When Rh on Ta's site in Ta3N5 (space group Cmcm) (on the 8f site with 6 N neighbours at a mean 2.09 Å) is calculated with r2SCAN (remark: this charge state isn't settled), the nearest-neighbour Rh–N distance, charge state +3 is 1.96 Å, the off-centre displacement of the Rh atom at charge +3 is 0.09 Å, the nearest-neighbour Rh–N distance, charge state +2 is 1.98 Å, the off-centre displacement of the Rh atom at charge +2 is 0.19 Å, the nearest-neighbour Rh–N distance, charge state -1 is 2.00 Å and the off-centre displacement of the Rh atom at charge -1 is 0.09 Å.